Computed values

CuHg₂AlS₄ in I4̄2m, #121
functional: HSE06
computed smallest direct band-gap energy Eg,dir: 1.41 eV

Tm₄Os₇Ge₆ in Im3̄m, #229
functional: r²SCAN
unscreened plasma frequency ωp from the r²SCAN functional: 2.61 eV
electrical resistivity of a square nanowire 8 nm wide at 300 K (r2SCAN): 137.3 μΩ cm
r2SCAN electron-phonon resistivity at 77 K in the Ziman approximation: 21.42 μΩ cm
electron momentum relaxation time at 300 K (Drude model): 6.32 fs
r2SCAN phonon-limited TCR at 300 K: 0.350 % per K
resistivity anisotropy ρ_max/ρ_min (r2SCAN): 1.00

cubic perovskite RbPaO₃, (100)-oriented surface
functional: r²SCAN
surface energy per unit area: 0.88 J m⁻²

Sr2Ga in C2/m
functional: optB86b-vdW
volume per atom: 38.9 Å³ per atom

o-HfO₂ in Pca2₁, #29
functional: DD-r²SCANH with spin-orbit coupling
computed bandgap energy: 6.83 eV
observed: HfO2 (phase not stated): band gap = 5.6 eV

alpha-quartz-type BeF₂
functional: r²SCAN0
remark: without LO-TO splitting
maximum zone-center phonon frequency (no LO-TO splitting): 900 cm-1

Ca₄SnS₅ in I4/mmm, #139
functional: HSE06
E_form: -1.92 eV atom⁻¹

MgInGaTe₄ in I4̄, #82, temperature: 300
functional: r²SCAN
largest principal value of the r2SCAN BTE lattice thermal conductivity tensor at 300 K: 5.61 W/(m K)
r2SCAN-BTE orientationally averaged lattice thermal conductivity at 300 K in the isotopically pure limit: 4.88 W/(m K)
proportion of heat-carrying phonon scattering due to four-phonon interactions in an r2SCAN BTE calculation at 300 K: 9.0 %
κ-weighted median phonon MFP (r2SCAN, BTE, 300 K): 72.9 nm
κ_lat along the a axis at 300 K from the phonon Boltzmann equation in r2SCAN: 5.61 W/(m K)
lattice thermal conductivity along the b axis at 300 K (BTE, r2SCAN): 5.61 W/(m K)

O1-NiO₂
functional: r²SCAN+U+rVV10
κL along a at 300 K (BTE, r2SCAN+U): 416.44 W/(m K)
b-axis lattice thermal conductivity κl at T = 300 K from Boltzmann transport theory at the r²SCAN+U level: 416.44 W/(m K)
r²SCAN+U Boltzmann transport lattice thermal conductivity κ_lat along [001] at 300 K: 5.38 W/(m K)
4-phonon to total scattering rate ratio τ_4ph⁻¹/τ_tot⁻¹ for heat-carrying modes (phonon BTE, r2SCAN+U, 300 K): 2.7 %
phonon mean free path at 50% cumulative lattice thermal conductivity at 300 K (BTE, r2SCAN+U): 199.5 nm
κl,avg (300 K, isotopically pure, BTE, r²SCAN+U): 340.46 W/(m K)

zinc-blende CdSe in F-43m
functional: a fit to the RPA's screening (on r²SCAN's bands)
inverse screening length: 1.18 Å⁻¹

Cu₂CdSiTe₂S₂ in C2, #5
functional: HSE06
volume per atom: 23.5 Å³ per atom

clinopyroxene ZnSiO₃ in C2/c, #15
functional: Boltzmann equation in r²SCAN
ratio of coherence conductivity κc to total lattice thermal conductivity κL at 300 K (BTE with the r2SCAN functional): 15.84 %
ratio of maximum to minimum directional lattice thermal conductivity at 300 K from the Boltzmann transport equation with the r2SCAN functional: 2.56
lowest principal lattice thermal conductivity at 300 K from the phonon Boltzmann equation with r2SCAN force constants: 2.33 W/(m K)
average phonon linewidth-to-frequency ratio at 300 K from the Boltzmann transport equation with r2SCAN: 2.96 %
mean phonon thermal conductivity at 300 K calculated with the r2SCAN functional: 3.56 W/(m K)